crystal  symmetry  case  theory  A_iso(¹³C) [MHz]  axial component b of the carbon-13 hyperfine tensor (A∥ = a + 2b) [MHz]  Voronoi spin population of the atom [electrons]
3C-SiC  F-43m  B on Si's site, 3C polytype, charge 0, spin 1/2, about C3v symmetry, nucleus: C with 3 Si at 1.86 Å, with the most spin  DD-PBE0 on HSE06 geometries  73.6  50.5  0.559